First-principles data

When orthorhombic MgBe₂O₃ (space group Cmc2₁, #36) (compare: mixture) is calculated with BEEF-vdW, the formation energy in BEEF-vdW is -2.704 eV per atom, the spread of the formation energy over BEEF-vdW's ensemble is 0.348 eV per atom, the spread of the energy above the mixture of its competing phases is 9 meV per atom and the share of the ensemble in which it lies below the mixture of its competing phases is 0.0 %.

We ran r2SCAN meta-GGA on rhombohedral Ni₃SnSbS₂ (space group R-3m, #166) and found that its net magnetic moment is 0.00 μB per atom.